Computed values

compound; space group; case; functional; remark; work function [eV]
ZrIrCu; Cmcm; (100) facet, 6.3 Å film; r2SCAN+SOC; -; 4.4
AgCu₄Zn₅; P4/mmm; (101) facet, 11.2 Å film; vdW-DF3-opt1; -; 4.6
Ir₂Pt; I4/mmm; (100) facet, 8.2 Å film; MS-B86bl; -; 5.0
LaRhNiAl₂; P4/nmm; (100) facet, 6.4 Å film; r2SCAN; -; 3.7
LaIrGe₂Si; I4mm; (100) facet, 4.4 Å film; PBEsol; -; 4.3
NbGa; I4₁/amd; (001) facet, 14.8 Å film; LDA; -; 4.1
WMoS₂Se₂; -; Br-for-Se substitution (next to 2 Mo and 1 W) in a sheet, 1 in 12; HSE06; doubtful; 4.6
Zr₄PtCu; P4/mmm; (110) facet, 4.6 Å film; HSE06; -; 3.8